[PBEsol on HSE06 geometries] 4H-SiC, interstitial nitrogen atom complexed with an interstitial hydrogen atom, 4H polytype, charge +1, spin 1/2, about Cs symmetry, nucleus: Si with 1 N at 1.75 Å and 3 C at 1.84 to 1.88 Å, 1.75 Å from the atom with the most spin: Voronoi atomic spin population ρ = 0.002 electrons
[PBEsol on HSE06 geometries] diamond cubic Si in Fd-3m, substitutional platinum complexed with substitutional arsenic, charge -1, spin 1, about C3v symmetry, nucleus: Si with 3 Si at 2.34 to 2.36 Å and 1 As at 2.37 Å, 3.88 Å from the atom with the most spin, mean of 3 alike (remark: the ground state is unsure; sensitive to the k-mesh): Voronoi atomic spin population ρ = 0.019 electrons
[DD-PBE0 on HSE06 geometries] monoclinic HfO2 in P2_1/c, nitrogen at the oxygen position complexed with carbon at the oxygen position, charge 0, spin 1/2, on the O site with 4 Hf at a mean 2.20 Å and the O site with 3 Hf at a mean 2.08 Å, about C1 symmetry, nucleus: Hf with 6 O at 2.05 to 2.25 Å and 1 N at 2.55 Å, 3.87 Å from the atom with the most spin (remark: this charge is never the stable one): Voronoi atomic spin population ρ = 0.016 electrons
[DD-PBE0 on HSE06 geometries] beta-Si3N4, arsenic at the silicon position, charge 0, spin 1/2, about Cs symmetry, nucleus: Si with 4 N at 1.68 to 1.73 Å, 3.02 Å from the atom with the most spin, mean of 2 alike (remark: this charge is never the stable one): Voronoi atomic spin population ρ = 0.023 electrons
[PBEsol on HSE06 geometries] α-quartz SiO2, tin at the silicon position complexed with nitrogen at the oxygen position, charge 0, spin 1/2, about C1 symmetry, nucleus: Sn with 3 O at 1.91 to 1.92 Å and 1 N at 1.99 Å, part of the defect, 1.99 Å from the atom with the most spin: Voronoi atomic spin population ρ = 0.000 electrons